First-principles data

Ni2TiTaGe4 [P4mm], at p = 10 GPa; SCAN; electronic DOS in a window of about ±0.2 eV centered on the Fermi energy: 0.420 states/eV per atom; electron spin polarization in an energy window around EF: -4.91 %; largest on-site spin moment: 0.455 Bohr magnetons
fluorite-type NiSi2; GGA-PBEsol; formation enthalpy: -0.45 eV/atom [experiment: formation enthalpy = -94.2 kJ/mol (298 K)]
LaIBr2 [Cmc2_1], +2% [100] uniaxial strain, lateral dimensions fixed; HISS; computed bandgap: 4.08 eV
AlB2-type NbB2; r²SCAN; electronic DOS in a window of about ±0.4 eV centered on the Fermi energy: 0.332 states/eV per atom; intraband plasma frequency ωp (isotropic average): 8.671 eV; Drude plasma frequency for light polarized in the basal plane: 8.556 eV; Drude ħω_p (c-axis component): 8.898 eV; orientationally averaged ρλ figure of merit: 6.008 10⁻¹⁶ Ω m²; basal-plane ρλ: 6.071 10⁻¹⁶ Ω m²
MgAu2Sr2O2Se2 [I4/mmm]; AK13; computed bandgap: 0.99 eV
CoMnZrGe [F-43m], fixed TiMnCoGe cell; r²SCAN; net magnetic moment μ: 0.00 μB/atom
BaRu2GeP [I4mm]; GGA-PBEsol; lowest zone-center optical phonon frequency (negative if imaginary): 97.62 cm-1; phonon-limited basal-plane resistivity at 300 K: 26.44 μΩ cm; phonon resistivity ρph parallel to c at T = 300 K: 16.17 μΩ cm; electron-phonon coupling constant λ: 0.256; electron MFP at 300 K: 9.606 nm
NbTa2B4 [Immm]; LDA; electronic DOS in a window of about ±0.2 eV centered on the Fermi energy: 0.271 states/eV per atom
HfAgPO5 [C2/c]; r²SCAN; one-third of the trace of the high-frequency dielectric tensor: 3.536; static refractive index n(0) averaged over directions: 1.881
TiAl2MgO6 [R3]; DD-PBE0; computed lowest direct band-gap energy E_dir: 6.248 eV
CdMg5Te6 [P31m]; GGA-PBEsol; highest Γ-point phonon frequency of the simulation cell: 257.7 cm-1
ZnCuAgSiSe4 [I-4]; LDA (remark: doubtful: it includes the strain energy of another functional's geometry); formation enthalpy: -0.33 eV/atom